## Mo in place of one Ta atom 0.9 Å below the N-terminated ε-TaN(10-11) surface
rev-vdW-DF2 results
height h of Mo above the top atoms of the bare surface: -0.95 angstrom
Mo displacement from the ideal lattice site: 0.07 angstrom
shortest Mo–N distance: 1.95 angstrom
shortest Mo–Ta distance: 2.77 angstrom
Bader charge on Mo: 0.99 e
maximum host-atom displacement Δr_max: 0.08 angstrom